DFT results

Compound	Space group	Theory	Result
trigonal Co₇AgNi₂	P3m1	DFT (PBEsol)	density of states within about 0.2 eV of the Fermi level 0.864 states/eV per atom; spin polarisation near the Fermi level -63.33 %; largest spin moment on one atom 1.670 μB
orthorhombic La₂LuNiAl₃Ge₂	Amm2	MS-PBEl	density of states within about 0.2 eV of the Fermi level 0.475 states/eV per atom